P213 ZrOS(100) on P42/nmc ZrO2(001) was studied in r2SCAN+rVV10 with HSE06 band edges, where its valence-band edge of the film above that of the substrate equals 2.08 eV and its conduction-band edge of the film above that of the substrate equals -0.126 eV.

the cubic ruthenium disulfide (100)/cubic copper niobium selenide (100) heterojunction was studied in r2SCAN+rVV10 with HSE06 band edges, where its valence-band edge of the film above that of the substrate equals -0.0423 eV and its conduction-band edge of the film above that of the substrate equals -0.442 eV.

the tetragonal lead fluorobromide (001)/monoclinic gallium oxide (100) heterojunction was studied in r2SCAN+rVV10 with HSE06 band edges, where its valence-band edge of the film above that of the substrate equals 0.307 eV and its conduction-band edge of the film above that of the substrate equals -0.599 eV.

R-3m GeSb2Te4(0001) on Fm-3m Na2Se(111) was studied in r2SCAN+rVV10 with HSE06 band edges, where its valence-band edge of the film above that of the substrate equals 0.514 eV and its conduction-band edge of the film above that of the substrate equals -2.21 eV.

Within r2SCAN+rVV10 with HSE06 band edges, the rhombohedral barium hexafluorogermanate (01-12)/cubic germanium(110) heterojunction is found to have a valence-band edge of the film above that of the substrate of -6.45 eV and a conduction-band edge of the film above that of the substrate of 1.43 eV.

the orthorhombic SrGd2O4(001)/cubic germanium(110) heterojunction, lattice match 2 was studied in r2SCAN+rVV10 with HSE06 band edges (remark: 4f levels left out), where its valence-band edge of the film above that of the substrate equals -3.68 eV and its conduction-band edge of the film above that of the substrate equals 0.735 eV.

the silica(110) [I-42d]/hafnium oxide (100) [Pca2_1] heterojunction was studied in r2SCAN+rVV10 with HSE06 band edges, where its valence-band edge of the film above that of the substrate equals -1.21 eV and its conduction-band edge of the film above that of the substrate equals 0.580 eV.

Within r2SCAN+rVV10 with HSE06 band edges, the tetragonal copper aluminum diselenide (110)/tetragonal Si3Ge(112) [diamond structure (110)] heterojunction is found to have a valence-band edge of the film above that of the substrate of -1.02 eV and a conduction-band edge of the film above that of the substrate of 0.464 eV.

Fm-3m KCl(100) on Pm-3m BaSnO3(110), fit 2 was studied in r2SCAN+rVV10 with HSE06 band edges, where its valence-band edge of the film above that of the substrate equals -0.415 eV and its conduction-band edge of the film above that of the substrate equals 3.59 eV.

Within r2SCAN+rVV10 with HSE06 band edges, Cmcm InBr(110) on I-42d CuGaSe2(110) is found to have a valence-band edge of the film above that of the substrate of 0.240 eV and a conduction-band edge of the film above that of the substrate of 0.183 eV.

the cubic beryllium sulfide (110)/monoclinic bismuth vanadate (110) heterojunction was studied in r2SCAN+rVV10 with HSE06 band edges, where its valence-band edge of the film above that of the substrate equals 0.665 eV and its conduction-band edge of the film above that of the substrate equals 1.60 eV.

the cubic zirconia(110)/monoclinic gadolinium tantalate (001) heterojunction was studied in r2SCAN+rVV10 with HSE06 band edges (remark: 4f levels left out), where its valence-band edge of the film above that of the substrate equals 0.775 eV and its conduction-band edge of the film above that of the substrate equals 0.168 eV.

the cubic SrN2O6(100)/cubic rubidium iodide (100) heterojunction was studied in r2SCAN+rVV10 with HSE06 band edges, where its valence-band edge of the film above that of the substrate equals -2.75 eV and its conduction-band edge of the film above that of the substrate equals -1.57 eV.

the tetragonal magnesium fluoride (100)/tetragonal lanthanum fluorosulfide (001) heterojunction was studied in r2SCAN+rVV10 with HSE06 band edges, where its valence-band edge of the film above that of the substrate equals -4.33 eV and its conduction-band edge of the film above that of the substrate equals 2.95 eV.

Within r2SCAN+rVV10 with HSE06 band edges, the orthorhombic LiC(101)/cubic sodium chloride (100) heterojunction is found to have a valence-band edge of the film above that of the substrate of 1.39 eV and a conduction-band edge of the film above that of the substrate of -0.654 eV.

F-43m GaSb(110) on Pm-3m BaZrO3(110), fit 4 was studied in r2SCAN+rVV10 with HSE06 band edges, where its valence-band edge of the film above that of the substrate equals 3.99 eV and its conduction-band edge of the film above that of the substrate equals -0.0797 eV.

Within r2SCAN+rVV10 with HSE06 band edges, the silicon carbide (110) [F-43m]/cubic TiPtGe(110) heterojunction is found to have a valence-band edge of the film above that of the substrate of -0.880 eV and a conduction-band edge of the film above that of the substrate of -0.160 eV.

the tetragonal MgAs4(100)/tetragonal barium titanate (110) heterojunction was studied in r2SCAN+rVV10 with HSE06 band edges, where its valence-band edge of the film above that of the substrate equals 2.77 eV and its conduction-band edge of the film above that of the substrate equals 0.893 eV.

the rhombohedral manganese titanate (01-12)/orthorhombic Bi2TeO6(010) heterojunction was studied in r2SCAN+rVV10 with HSE06 band edges, where its valence-band edge of the film above that of the substrate equals 0.861 eV and its conduction-band edge of the film above that of the substrate equals 1.25 eV.

Within r2SCAN+rVV10 with HSE06 band edges, P-3m1 La2O3(0001) on C2/c BiVO4(11-1) is found to have a valence-band edge of the film above that of the substrate of -0.0611 eV and a conduction-band edge of the film above that of the substrate of 2.07 eV.

the tetragonal zinc silicon arsenide (100)/orthorhombic Ca3Ti2O7(100) heterojunction was studied in r2SCAN+rVV10 with HSE06 band edges, where its valence-band edge of the film above that of the substrate equals 3.33 eV and its conduction-band edge of the film above that of the substrate equals 0.987 eV.

Fm-3m PbTe(100) on P-31m SrSb2O6(10-12) was studied in r2SCAN+rVV10 with HSE06 band edges, where its valence-band edge of the film above that of the substrate equals 3.28 eV and its conduction-band edge of the film above that of the substrate equals -1.19 eV.

the hexagonal aluminum nitride (0001)A/trigonal hafnium disulfide (0001) heterojunction was studied in r2SCAN+rVV10 with HSE06 band edges, where its valence-band edge of the film above that of the substrate equals -2.63 eV and its conduction-band edge of the film above that of the substrate equals 1.17 eV.

Within r2SCAN+rVV10 with HSE06 band edges, P42/nmc HfO2(100) on Ia-3 In2O3(110) is found to have a valence-band edge of the film above that of the substrate of 0.0838 eV and a conduction-band edge of the film above that of the substrate of 3.79 eV.